Calculated properties

* Al-precovered Mo(321) (5.4 Al per nm²) with adsorbed MoF6, simulation cell of 1.11 nm² in the surface plane: optB88-vdW//rev-vdW-DF2 (remark: the same calculation in rev-vdW-DF2 missed its lab check on clean surfaces) adsorption energy (negative if bound) -3.54 eV
* adsorbate-free (0001) surface of the α polymorph of Al2O3, band of the rock of CH3 bonded to N (the 4th highest in wavenumber of 4 such; 5 modes per cell) at the reacting site after the step SiMe2(NMe2)2 → SiMe2(NMe2)* + NMe2*, lateral cell size 1.4 nm²: PBEsol (remark: not checked against measurements; other bonds also changed, which the equation doesn't show; the product may have lower forms; rough, from few k-points) infrared intensity (per cell, summed over both in-plane directions) 77 km/mol
* intermediate of the gas-phase silylation Pt(CH3)2(cod) + SiH2Cl2 → Pt(SiHCl2)(CH3)(cod) + CH4, singlet, whose only reacting bonds are the old Pt-C and the new Pt-Si; cod: 1,5-cyclooctadiene: ωB97X-D3(BJ) entropy at 298 K and 1 bar relative to the separated reactants -183.9 J/(mol K), Pt-H distance (additional bond between the two reactants) 1.61 Å, Pt-H Mayer bond order (additional bond between the two reactants) 0.73, total Hirshfeld charge on the first reactant's atoms 0.23 e
* OH/Si(111) at 1 ML coverage (one OH atop each surface Si), band of the antisymmetric deformation of CH3 bonded to Si (6 modes per cell) at the reacting site after the step O-H* + SiMe3(NMe2) → O-SiMe3* + HNMe2, lateral cell size 1.2 nm²: rev-vdW-DF2 (remark: an idealized termination; the product may have lower forms) harmonic wavenumber (intensity-weighted mean) 1420 cm-1
* Al/Cl co-doped ZrO2 (antipolar o-phase, Pbca, 6.25% Al on cation sites, 3.12% Cl on anion sites), fully relaxed, single Zr30Al2O62Cl2 SQS: r2SCAN+rVV10 (remark: not checked against measurements) computed band gap (counting any defect levels) 4.08 eV
* SiCl3* on PF3-precovered Ni-terminated δ-Ni2Si(100) (cell axes ordered b < a < c, 2.9 PF3 per nm²), simulation cell of 1.05 nm² in the surface plane: rev-vdW-DF2 net Bader charge on the adsorbate -0.01 e, work function change on adsorption 0.13 eV, highest harmonic wavenumber of the adsorbate 533 cm-1
* amorphous In-Ga-Zn-O (In:Ga:Zn = 3:1:1), O atom (neighbours In at 2.15 Å (which has 5 O), In at 2.17 Å (5 O), In at 2.27 Å (6 O), In at 2.38 Å (6 O); 2.65 Å from the defect) at an O vacancy (charge +2; the missing O was bonded to 4 In; nearest metals In at 2.2 Å, In at 2.4 Å, In at 2.5 Å, In at 2.8 Å and Zn at 3.3 Å): r²SCAN (remark: not checked against measurements; a learned potential made the glass; includes a lasting rearrangement of the glass; without the cell's charged background, about 0.2 eV higher per unit of positive charge; with the core hole its sign may differ) initial-state O 1s binding-energy shift (relative to its element's mean in the defect-free film) 0.59 eV, initial-state O 1s binding-energy shift (relative to the same atom without the defect) 0.31 eV
* elementary step Al(C2H5)(CH3)* → Al(C2H5)* + CH3* on the Al-terminated D0₂₃-ZrAl3(110) slab: optB88-vdW//rev-vdW-DF2 (remark: this method puts whole depositions too far uphill) reaction energy (each species adsorbed separately) -0.15 eV
* GaP (F-43m) with S replacing 3.12% of the P atoms (7.7×10²⁰ cm⁻³), periodic dopants in the neutral charge state, lattice vectors of the r2SCAN-relaxed undoped host, spin-orbit effects omitted: TASK on r2SCAN geometries (remark: the same calculation in HSE06 missed its lab check; the sampled k-points may miss some valleys) Fermi level above the valence band edge 2.602 eV, optical effective mass of the electrons 0.411 m_e, unscreened plasma energy 1.61 eV
* cluster of 6 Nb atoms on the clean Ti termination of TiN(111), lowest-energy geometry found, no chemical reaction with the support: r2SCAN+rVV10 (remark: this method missed its lab check; a larger cell may hold a lower, longer shape; the program warned about an electronic state; the slab's magnetism may be an artefact) binding energy per atom against isolated adatoms (positive if bound) 0.68 eV, energy to detach one atom as an isolated adatom 1.01 eV
* gaseous ZnCl(Me-amd), name: chloro(N,N'-dimethylacetamidinato)zinc: G0W0@ωB97X-D3(BJ)//ωB97X-D3(BJ) (remark: not checked against measurements) binding energy of occupied level 2 (counted from the highest, with levels of like energy grouped) 10.3 eV, binding energy of occupied level 3 (counted from the highest, with levels of like energy grouped) 10.8 eV, binding energy of occupied level 4 (counted from the highest, with levels of like energy grouped) 10.9 eV, binding energy of occupied level 5 (counted from the highest, with levels of like energy grouped) 11.2 eV, binding energy of occupied level 6 (counted from the highest, with levels of like energy grouped) 12.0 eV, binding energy of occupied level 7 (counted from the highest, with levels of like energy grouped) 12.4 eV
* β-gallium oxide, V(Ga)-Be(Ga) pair, charge -1, spin 1/2, on the Ga site with 4 O at a mean 1.84 Å and the Ga site with 6 O at a mean 2.00 Å, about C1 symmetry, nucleus: Ga with 4 O at 1.80 to 1.97 Å, 2.78 Å from the atom with the most spin: HSE06 (remark: this charge is never the stable one; the ground state is unsure; the isotropic part lacks core polarization) principal ⁶⁹Ga hyperfine value (smallest in size) -39.2 MHz, principal ⁶⁹Ga hyperfine value (middle in size) -42.9 MHz, principal ⁶⁹Ga hyperfine value (largest in size) -46.1 MHz
* gaseous RuO(CH3O)F3: ωB97X-D3(BJ) dipole moment 3.63 D
* amorphous InGaZnO4 with a surface OH density of 6.9 nm⁻², gain peak (mostly the antisymmetric C-H stretch of CH2 bonded to C and O) in the infrared difference spectrum (after less before, reacting groups only, field normal to the surface, 20 cm-1 line width) of the step O-H* + Si(OEt)4 → O-Si(OEt)3* + EtOH, lateral cell size 1.2 nm²: r2SCAN+rVV10 (remark: not checked against measurements; one small patch, and a learned potential made the glass; the product may have lower forms) infrared intensity gained (per cell, as that of one line of the same height) 10 km/mol
* the reaction Ru(cyclo[C(CH2CH2)CHCHCHCH])(EtCp)* → Ru(EtCp)* + cyclo[C(CH2CH2)CHCHCHCH]* on Ru(10-11): harmonic transition-state theory on rev-vdW-DF2 (remark: this method missed its lab check on barriers; an adsorbate's ring lies on the surface, and has nearly left its metal) log10 of the forward rate constant in s⁻¹ (200 °C) 10.4, log10 of the forward rate constant in s⁻¹ (300 °C) 10.8, log10 of the forward rate constant in s⁻¹ (400 °C) 11.2
* 4H-SiC (P63mc), interstitial Ag, 4H polytype, charge 0, spin 1/2, about Cs symmetry, nucleus: C with 3 Si at 1.77 to 1.85 Å and 1 Ag at 2.00 Å, 3.34 Å from the atom with the most spin: r2SCAN on HSE06 geometries (remark: this charge is never the stable one) net spin on the atom (in its Voronoi cell) 0.056 electrons